Compound  Space group  System  Theory  Remark  Result
clean Mo(110)  -  band of the O-C stretch of CH3 bonded to O (one mode per cell) at the reacting site before the step OMe* + H* → MeOH (earlier: MeOH dissociates at a bond to H), 1.1 nm² cell  rev-vdW-DF2  such values missed their lab check in r2SCAN+rVV10  harmonic wavenumber 977 cm-1
orthorhombic HfO2  Pca21  C–Sc defect pair (C_O–Sc_Hf), charge +2, at a 3-fold site of O, C1 symmetry, local vibrational mode: the 2nd highest of 2, an asymmetric O-C-O stretch  HSE06 at r2SCAN's lattice  its lab check passed, but had no case like this  harmonic wavenumber 962 cm-1
β-Si3N4(0001) functionalized with NH2 at 6.0/nm² and NH at 6.0/nm²  -  band of the scissor of NH2 bonded to Hf (mixed with the scissor of NH2 bonded to Hf and Si; 2 modes per cell) at the reacting site after the step N-H* + N-Hf(NH2)3* → (N)2Hf(NH2)2* + NH3 (earlier: HfCl4 binds at N-H and loses Cl as HCl, then NH3 replaces the grafted group's Cl with NH2, releasing HCl (three times)), 1.5 nm² cell  r2SCAN+rVV10  such values missed their lab check in r2SCAN+rVV10; the product may have lower forms  harmonic wavenumber (intensity-weighted mean) 1538 cm-1; harmonic wavenumber with D in place of H 1141 cm-1
clean Ru(0001)  -  band of the rock of CH3 bonded to C (the 3rd highest in wavenumber of 4 such; 2 modes per cell) at the reacting site after the step ZnEt2 → ZnEt* + Et*, 1.0 nm² cell  r2SCAN+rVV10  such values missed their lab check in r2SCAN+rVV10; the product may have lower forms  harmonic wavenumber (intensity-weighted mean) 994 cm-1; harmonic wavenumber with D in place of H 752 cm-1